At the r²SCAN level, a dititanium carbide(10$\bar{1}$1) slab (No. 166) (top layer Ti, then C) shows a tensile surface stress averaged over directions of 1.5 N/m.
According to r²SCAN+rVV10, an Au1 F12 Sb2(0 0 1) slab (No. 2) (top layer F, then F and SbF) has a tensile surface stress averaged over directions of 0.0 N/m.
At the r²SCAN level, a C5 Nb5 Ti1(0 0 1) slab (No. 12) (top layer half a plane of Nb, then NbC) shows a tensile surface stress averaged over directions of 1.8 N/m.
At the r²SCAN level, a stannite-type copper magnesium tin sulfide(1 0 2) slab (top layer Cu$_{2}$MgSnS$_{4}$, then Cu$_{2}$MgSnS$_{4}$) shows a tensile surface stress averaged over directions of 0.1 N/m.
According to r²SCAN+rVV10, a Cd1 Se2 Zn1(1 1 2) slab (No. 115) (top layer Se, then CdZn) has a tensile surface stress averaged over directions of 0.4 N/m.
At the r²SCAN level, an In1 Sc2 Se4(0 0 1) slab (No. 63) (top layer half a plane of InSe, then Se) shows a tensile surface stress averaged over directions of -1.0 N/m.
According to r²SCAN+U, a Sr2PbO4-type manganese orthogermanate(1 0 1) slab (top layer O, then O) has a tensile surface stress averaged over directions of 1.5 N/m.
According to r²SCAN, a Ni3 Pt5(1 0 0) slab (No. 123) (top layer half a plane of Ni$_{2}$Pt$_{2}$, then NiPt$_{3}$) has a tensile surface stress averaged over directions of 3.6 N/m.
At the r²SCAN+rVV10 level, a CuAu-ordered InAlAs$_{2}$(1 1 2) slab (No. 115) (top layer As, then InAl) shows a tensile surface stress averaged over directions of 0.6 N/m.
According to r²SCAN, the (111) surface of L12 ScAl3 (Pm-3m) (ending in ScAl3 over ScAl3) has a tensile surface stress averaged over directions of 1.4 N/m.
According to r²SCAN, an O9 Ta2 Zn4(10$\bar{1}$0) slab (No. 165) (top layer Zn$_{2}$O$_{2}$, then O) has a tensile surface stress averaged over directions of -0.4 N/m.
According to r²SCAN, the (110) surface of L12 Ti3Al (Pm-3m) (ending in half a plane of TiAl over 2 Ti) has a tensile surface stress averaged over directions of 1.7 N/m.